Computed values

Au5CuBi4 (I4)
functional: GGA-PBEsol
lowest zone-centre optic mode frequency (negative when imaginary): 37.35 cm^-1